Calculated properties

Sr on Hf's site next to Ta on Hf's site in HfO2 (space group Pca21) (in its lowest form at each charge) was studied in r²SCAN (remark: the supercell may bias an open shell's anisotropy; not checked against measurements), where its lowest principal value of the defect elastic dipole, q = -2, Fermi energy at the valence-band maximum (expansion positive) equals 12.4 eV, its middle principal elastic dipole moment at charge -2, Fermi level at VBM (sign convention: positive expands the crystal) equals 20.6 eV and its largest elastic dipole eigenvalue at charge -2, Fermi energy at the valence-band maximum (positive if the lattice expands) equals 25.2 eV.
An interstitial antimony atom (Sb_i) in zinc-blende indium phosphide (in the most stable geometry along its diffusion pathway) was studied in HSE06 (remark: a rival form or path lies close; the same calculation in r2SCAN missed its lab check), where its lowest principal value of the defect elastic dipole, q = +1, Fermi energy at the valence-band maximum (expansion positive) equals 9.1 eV, its middle principal elastic dipole moment at charge +1, Fermi level at VBM (sign convention: positive expands the crystal) equals 15.7 eV and its largest elastic dipole eigenvalue at charge +1, Fermi energy at the valence-band maximum (positive if the lattice expands) equals 23.5 eV.
Within r²SCAN, Be on Ga's site next to interstitial Li in wurtzite GaN (space group P63mc) (in its lowest form at each charge) (remark: not checked against measurements) is found to have a lowest principal elastic dipole moment at charge 0 (positive sign: defect expands the lattice) of -5.3 eV, a second-largest principal component of the elastic dipole tensor for charge state 0 (positive if the defect expands the lattice) of -3.5 eV and a highest principal component of the elastic dipole tensor, P_max (charge state 0, positive for expansion of the host) of -1.8 eV.
Within DD-r2SCAN, Be on Al's site next to Si on Al's site in zinc-blende AlAs (space group F-43m) (in its lowest form at each charge) (remark: not checked against measurements) is found to have a lowest principal elastic dipole moment at charge 0 (positive sign: defect expands the lattice) of -7.6 eV, a second-largest principal component of the elastic dipole tensor for charge state 0 (positive if the defect expands the lattice) of -7.6 eV and a highest principal component of the elastic dipole tensor, P_max (charge state 0, positive for expansion of the host) of -7.4 eV.
A hydrogen–yttrium defect pair (H_i–Y_Al) in α-alumina (lowest-energy configuration for each charge state) was studied in DD-r2SCAN (remark: not checked against measurements), where its lowest principal value of the defect elastic dipole, q = +1, Fermi energy at the valence-band maximum (expansion positive) equals 24.0 eV, its middle principal elastic dipole moment at charge +1, Fermi level at VBM (sign convention: positive expands the crystal) equals 26.5 eV and its largest elastic dipole eigenvalue at charge +1, Fermi energy at the valence-band maximum (positive if the lattice expands) equals 31.2 eV.
A strontium–nitrogen defect pair (Sr_Zr–N_O) in monoclinic zirconia (space group #14) (lowest-energy configuration for each charge state) was studied in DD-r2SCAN (remark: not checked against measurements), where its lowest principal value of the defect elastic dipole, q = +3, Fermi energy at the valence-band maximum (expansion positive) equals 10.5 eV, its middle principal elastic dipole moment at charge +3, Fermi level at VBM (sign convention: positive expands the crystal) equals 20.5 eV and its largest elastic dipole eigenvalue at charge +3, Fermi energy at the valence-band maximum (positive if the lattice expands) equals 24.1 eV.
A vacancy–oxygen defect pair (V_F–O_F) in alpha-calcium fluoride (lowest-energy configuration for each charge state) was studied in DD-r2SCAN (remark: the supercell may bias an open shell's anisotropy; not checked against measurements), where its lowest principal value of the defect elastic dipole, q = +1, Fermi energy at the valence-band maximum (expansion positive) equals 1.2 eV, its middle principal elastic dipole moment at charge +1, Fermi level at VBM (sign convention: positive expands the crystal) equals 2.0 eV and its largest elastic dipole eigenvalue at charge +1, Fermi energy at the valence-band maximum (positive if the lattice expands) equals 2.4 eV.
A boron–aluminum defect pair (B_Si–Al_Si) in disilicon dinitride oxide (space group #36) (lowest-energy configuration for each charge state) was studied in r²SCAN (remark: the supercell may bias an open shell's anisotropy; not checked against measurements), where its lowest principal value of the defect elastic dipole, q = +1, Fermi energy at the valence-band maximum (expansion positive) equals -6.1 eV, its middle principal elastic dipole moment at charge +1, Fermi level at VBM (sign convention: positive expands the crystal) equals -5.2 eV and its largest elastic dipole eigenvalue at charge +1, Fermi energy at the valence-band maximum (positive if the lattice expands) equals 0.4 eV.
Within r²SCAN, a nitrogen–arsenic defect pair (N_i–As_Si) in 4H-silicon carbide (space group #186) (lowest-energy configuration for each charge state) (remark: not checked against measurements) is found to have a lowest principal value of the defect elastic dipole, q = +1, Fermi energy at the valence-band maximum (expansion positive) of 9.6 eV, a middle principal elastic dipole moment at charge +1, Fermi level at VBM (sign convention: positive expands the crystal) of 12.5 eV and a largest elastic dipole eigenvalue at charge +1, Fermi energy at the valence-band maximum (positive if the lattice expands) of 35.6 eV.
A vacancy–scandium defect pair (V_N–Sc_Al) in wurtzite aluminum nitride (space group #186) (lowest-energy configuration for each charge state) was studied in r²SCAN (remark: not checked against measurements), where its lowest principal elastic dipole moment at charge 0 (positive sign: defect expands the lattice) equals 0.9 eV, its second-largest principal component of the elastic dipole tensor for charge state 0 (positive if the defect expands the lattice) equals 6.6 eV and its highest principal component of the elastic dipole tensor, P_max (charge state 0, positive for expansion of the host) equals 11.9 eV.
Within DD-r2SCAN, an iron–fluorine defect pair (Fe_Ga–F_O) in β-gallium oxide (space group #12) (lowest-energy configuration for each charge state) (remark: the supercell may bias an open shell's anisotropy; not checked against measurements) is found to have a lowest principal elastic dipole moment at charge 0 (positive sign: defect expands the lattice) of 5.3 eV, a second-largest principal component of the elastic dipole tensor for charge state 0 (positive if the defect expands the lattice) of 6.4 eV and a highest principal component of the elastic dipole tensor, P_max (charge state 0, positive for expansion of the host) of 9.1 eV.
A hydrogen–yttrium defect pair (H_i–Y_La) in hexagonal lanthanum oxide (lowest-energy configuration for each charge state) was studied in HSE06 (remark: not checked against measurements), where its lowest principal value of the defect elastic dipole, q = +1, Fermi energy at the valence-band maximum (expansion positive) equals -3.8 eV, its middle principal elastic dipole moment at charge +1, Fermi level at VBM (sign convention: positive expands the crystal) equals 0.0 eV and its largest elastic dipole eigenvalue at charge +1, Fermi energy at the valence-band maximum (positive if the lattice expands) equals 2.3 eV.
A lithium–zinc defect pair (Li_i–Zn_Ga) in zinc-blende gallium arsenide (lowest-energy configuration for each charge state) was studied in HSE06, where its lowest principal elastic dipole moment at charge 0 (positive sign: defect expands the lattice) equals 3.1 eV, its second-largest principal component of the elastic dipole tensor for charge state 0 (positive if the defect expands the lattice) equals 3.1 eV and its highest principal component of the elastic dipole tensor, P_max (charge state 0, positive for expansion of the host) equals 3.3 eV.
Mg on B's site in BN (space group F-43m) (in its lowest form at each charge) was studied in DD-r2SCAN (remark: not checked against measurements), where its lowest principal value of the defect elastic dipole, q = +1, Fermi energy at the valence-band maximum (expansion positive) equals 23.4 eV, its middle principal elastic dipole moment at charge +1, Fermi level at VBM (sign convention: positive expands the crystal) equals 24.5 eV and its largest elastic dipole eigenvalue at charge +1, Fermi energy at the valence-band maximum (positive if the lattice expands) equals 28.5 eV.
Within r²SCAN, a vacancy of Be next to a vacancy of Be in wurtzite BeO (space group P63mc) (in its lowest form at each charge) (remark: not checked against measurements) is found to have a lowest principal value of the defect elastic dipole, q = -2, Fermi energy at the valence-band maximum (expansion positive) of 0.4 eV, a middle principal elastic dipole moment at charge -2, Fermi level at VBM (sign convention: positive expands the crystal) of 11.9 eV and a largest elastic dipole eigenvalue at charge -2, Fermi energy at the valence-band maximum (positive if the lattice expands) of 12.3 eV.
Within r²SCAN, a vacancy–chlorine defect pair (V_O–Cl_O) in cubic yttrium oxide (space group #206) (in the most stable geometry along its diffusion pathway) (remark: a rival form or path lies close; not checked against measurements) is found to have a lowest principal value of the defect elastic dipole, q = +1, Fermi energy at the valence-band maximum (expansion positive) of 6.7 eV, a middle principal elastic dipole moment at charge +1, Fermi level at VBM (sign convention: positive expands the crystal) of 12.1 eV and a largest elastic dipole eigenvalue at charge +1, Fermi energy at the valence-band maximum (positive if the lattice expands) of 20.9 eV.
Within DD-r2SCAN, a nitrogen–nitrogen defect pair (N_O–N_O) in cuprite (cuprous oxide) (lowest-energy configuration for each charge state) (remark: the spin is unsure; the supercell may bias an open shell's anisotropy; not checked against measurements) is found to have a lowest principal elastic dipole moment at charge 0 (positive sign: defect expands the lattice) of -2.9 eV, a second-largest principal component of the elastic dipole tensor for charge state 0 (positive if the defect expands the lattice) of -2.7 eV and a highest principal component of the elastic dipole tensor, P_max (charge state 0, positive for expansion of the host) of -0.9 eV.
Within HSE06, a vacancy–sulfur defect pair (V_In–S_As) in CuAu-I ordered InGaAs2 (ordered alloy, ground-state structure in each charge state) (remark: not checked against measurements) is found to have a lowest principal value of the defect elastic dipole, q = -2, Fermi energy at the valence-band maximum (expansion positive) of -13.6 eV, a middle principal elastic dipole moment at charge -2, Fermi level at VBM (sign convention: positive expands the crystal) of -13.1 eV and a largest elastic dipole eigenvalue at charge -2, Fermi energy at the valence-band maximum (positive if the lattice expands) of -5.2 eV.
A carbon–aluminum defect pair (C_Si–Al_Si) in beta-silicon nitride (lowest-energy configuration for each charge state) was studied in HSE06 (remark: not checked against measurements), where its lowest principal value of the defect elastic dipole, q = -1, Fermi energy at the valence-band maximum (expansion positive) equals -12.1 eV, its middle principal elastic dipole moment at charge -1, Fermi level at VBM (sign convention: positive expands the crystal) equals -9.7 eV and its largest elastic dipole eigenvalue at charge -1, Fermi energy at the valence-band maximum (positive if the lattice expands) equals -9.6 eV.
Within HSE06, Hf on Si's site next to P on Si's site in alpha-quartz SiO2 (space group P3221) (in its lowest form at each charge) (remark: not checked against measurements) is found to have a lowest principal value of the defect elastic dipole, q = +1, Fermi energy at the valence-band maximum (expansion positive) of -4.0 eV, a middle principal elastic dipole moment at charge +1, Fermi level at VBM (sign convention: positive expands the crystal) of 2.9 eV and a largest elastic dipole eigenvalue at charge +1, Fermi energy at the valence-band maximum (positive if the lattice expands) of 8.8 eV.
Within r²SCAN, Cu on Zn's site in ZnTe (space group F-43m) (in its lowest form at each charge) (remark: not checked against measurements) is found to have a lowest principal elastic dipole moment at charge 0 (positive sign: defect expands the lattice) of -4.3 eV, a second-largest principal component of the elastic dipole tensor for charge state 0 (positive if the defect expands the lattice) of -1.4 eV and a highest principal component of the elastic dipole tensor, P_max (charge state 0, positive for expansion of the host) of -1.4 eV.
Within r²SCAN, a silicon–phosphorus defect pair (Si_Hf–P_Si) in hafnium silicate (space group #141) (lowest-energy configuration for each charge state) (remark: not checked against measurements) is found to have a lowest principal value of the defect elastic dipole, q = -1, Fermi energy at the valence-band maximum (expansion positive) of 6.1 eV, a middle principal elastic dipole moment at charge -1, Fermi level at VBM (sign convention: positive expands the crystal) of 12.1 eV and a largest elastic dipole eigenvalue at charge -1, Fermi energy at the valence-band maximum (positive if the lattice expands) of 14.1 eV.
Within r²SCAN, an interstitial chlorine atom (Cl_i) in cubic scandium oxide (in the most stable geometry along its diffusion pathway) (remark: a rival form or path lies close; not checked against measurements) is found to have a lowest principal value of the defect elastic dipole, q = +1, Fermi energy at the valence-band maximum (expansion positive) of 13.9 eV, a middle principal elastic dipole moment at charge +1, Fermi level at VBM (sign convention: positive expands the crystal) of 21.4 eV and a largest elastic dipole eigenvalue at charge +1, Fermi energy at the valence-band maximum (positive if the lattice expands) of 31.7 eV.
Within DD-r2SCAN, a vacancy–titanium defect pair (V_O–Ti_Mg) in periclase (magnesium oxide) (lowest-energy configuration for each charge state) (remark: the supercell may bias an open shell's anisotropy; not checked against measurements) is found to have a lowest principal elastic dipole moment at charge 0 (positive sign: defect expands the lattice) of 4.1 eV, a second-largest principal component of the elastic dipole tensor for charge state 0 (positive if the defect expands the lattice) of 5.9 eV and a highest principal component of the elastic dipole tensor, P_max (charge state 0, positive for expansion of the host) of 5.9 eV.